We ran HSE06 on Bi2 Cs2 In1 K1 in No. 72 and found that its computed energy gap is 0.8 eV.

We ran HSE06 on Ba4 Bi1 O15 Sc1 Ti4 in No. 65 and found that its computed energy gap is 3.5 eV.